Calculated properties

Task: estimate the DFT (PBE) result for FePt$_2$Ni (space group P4/mmm) ([100], [001] shear strain component = +0.75%).
Answer: total magnetic moment per atom 1.19 μ_B/atom

Task: estimate the AM05 result for HfCu (space group Pm-3m).
Answer: N(E) within ~0.2 eV of E$_F$ 1.466 states/eV per atom, average v$_F$ 2.597 10⁵ m/s and elastic stiffness c12 141.2 GPa

Q: What does DFT (PBE) give for hexagonal moly disilicide ((0001) biaxial strain, ε$_∥$ = +3%, ε$_⊥$ = 0)?
A: The mean nearest-neighbour distance is 2.591 angstrom, the shortest Si nearest-neighbour distance is 2.585 angstrom and the longest center-to-vertex distance in the Si coordination polyhedron is 2.768 angstrom.

Q: What does RPBE give for B1 zirconium(III) nitride (remark: without LO-TO splitting)?
A: The highest Γ-point phonon frequency is 465 1/cm.

Q: What does DFT (PBE) give for Ba4PbTi5O15 (space group P4/mmm)?
A: The electron effective mass is 0.64 m₀.

Task: estimate the rev-vdW-DF2 result for Mn$_2$AsCl (space group P4mm) ((001) biaxial strain, ε$_∥$ = +2.4%, ε$_⊥$ = 0).
Answer: mean nearest-neighbour distance 2.449 angstrom, shortest As nearest-neighbour distance 2.466 angstrom and longest center-to-vertex distance in the As coordination polyhedron 2.466 angstrom

Task: estimate the DFT (PBE) result for L12 Mg$_3$Sn.
Answer: compression modulus 43 GPa

Task: estimate the DFT (PBEsol) result for trigonal tellurium (space group P3$_1$21).
Answer: lowest q = 0 optical phonon frequency ν$_{opt}$ (minus sign if imaginary) 80.18 1/cm